At the PBEsol level, a Si-on-B substitution (site 2 of 2) in Al1 B2 P3 [P63mc] (1 in 16) shows a substitution energy E_sub of 1.04 eV. At the PBEsol level, a Se-on-P substitution in Ca2 Cu4 P1 Si3 [P4mm] (1 in 4) shows a substitution energy E_sub of 0.29 eV. At the HSE06 level, Mn substituting for Ru in TaRuCu [I4mm] (1 in 9) (remark: doubtful: it includes the strain energy of another functional's geometry) shows a substitution energy E_sub of 2.64 eV. According to PET-MAD-S 1.6 (machine-learned potential), Sc at a substitutional site in α-protactinium (1 in 32) has a substitution energy E_sub of -0.33 eV. At the r2SCAN+D3(BJ) level, a N-on-C substitution in C1 Se1 Y2 [P63/mmc] (1 in 8) shows a substitution energy E_sub of -2.54 eV. At the r²SCAN level, a Ga-on-Cu substitution (site 1 of 2) in tetragonal Cu3AsS4 (1 in 12) shows a substitution energy E_sub of -0.09 eV. At the rVV10 level, Rh substituting for In (site 2 of 2) in ε-InSe [P-6m2] (1 in 16) (remark: doubtful) shows a substitution energy E_sub of 1.78 eV. At the optB86b-vdW level, a Cu-on-Ni substitution in Bi1 Ni1 Te1 [Pmn21] (1 in 8) (remark: doubtful: it includes the strain energy of another functional's geometry) shows a substitution energy E_sub of 0.48 eV. At the GAM level, a Li-on-Cu substitution in delafossite LaCuO2 [R-3m] (1 in 8) (remark: doubtful: it includes the strain energy of another functional's geometry) shows a substitution energy E_sub of -1.58 eV. According to PBEsol, a Hg-on-Zn substitution (next to 4 S) in ordered ZnS0.4Te0.6 [I-4m2] (1 in 15) has a substitution energy E_sub of 1.03 eV. At the HSE06 level, a N-on-O substitution (site 1 of 3) in cadmium gallate [Ama2] (1 in 24) (remark: doubtful: it includes the strain energy of another functional's geometry) shows a substitution energy E_sub of 4.92 eV. According to HSE06, Pt substituting for Pd (12-fold site) in Pd8AuSn6 [R-3] (1 in 16) has a substitution energy E_sub of 0.28 eV. According to r2SCAN+SOC, a Zn-on-S substitution (site 2 of 3) in hafnium trisulfide [P21/m] (1 in 24) (remark: doubtful: it includes the strain energy of another functional's geometry) has a substitution energy E_sub of 0.85 eV. According to r²SCAN, a Sb-on-Sn substitution in strontium stannate [R-3c] (1 in 8) (remark: doubtful) has a substitution energy E_sub of 1.74 eV. According to SG4, a Ga-on-Si substitution in Ca1 Ge1 Pd2 Si1 [I4mm] (1 in 5) has a substitution energy E_sub of 0.34 eV. At the PET-OMat-S (machine-learned potential) level, Sb substituting for S (site 1 of 4) in SnMoS2Se2 [P1] (1 in 12) (remark: doubtful: it includes the strain energy of another functional's geometry) shows a substitution energy E_sub of 0.11 eV. At the rMS-RPBEl level, a La-on-Sr substitution in Ge4 Ir1 Pt3 Sr2 [C222] (1 in 6) (remark: doubtful: it includes the strain energy of another functional's geometry) shows a substitution energy E_sub of -1.14 eV. According to rev-vdW-DF2, a Ru-on-Nb substitution (next to 2 Au and 12 Nb) in Au2 Nb3 [I4/mmm] (1 in 15) (remark: doubtful: it includes the strain energy of another functional's geometry) has a substitution energy E_sub of 0.21 eV. At the r²SCAN level, an O-on-N substitution in N1 Ti1 Zr1 [Pmn21] (1 in 8) shows a substitution energy E_sub of -1.63 eV. At the HSE06 level, Ag substituting for Rh (4-fold site) in La2Rh3CuAl4 [P-4m2] (1 in 12) shows a substitution energy E_sub of 1.65 eV. According to vdW-DF-C09, an Ir-on-Ru substitution in Ni1 Ru1 W2 [P4/mmm] (1 in 8) (remark: doubtful: it includes the strain energy of another functional's geometry) has a substitution energy E_sub of -0.55 eV. According to LDA, an In-on-Ge substitution in Cu2 Ge1 Te4 Zn1 [I-4] (1 in 5) (remark: doubtful: it includes the strain energy of another functional's geometry) has a substitution energy E_sub of -0.61 eV. At the PET-OMat-S (machine-learned potential) level, a Zn-on-Pt substitution (site 3 of 4) in Al1 Nb2 Pt9 [P4/mmm] (1 in 18) shows a substitution energy E_sub of 0.82 eV. According to r²SCAN, a vanadium-on-Ge substitution in Ge1 Se3 Tl2 [P-1] (1 in 6) has a substitution energy E_sub of -1.27 eV.